Calculated properties

Calculations on AlAs in F-43m (in hydrostatic tension) with r2SCAN (remark: not checked against measurements) yield an ideal strength under isotropic triaxial tension (first maximum of the Cauchy stress) of 12.5 GPa, a mean linear engineering strain corresponding to the ideal strength of 16 % and an ideal strength normalized by the triaxial modulus 3B of 0.055.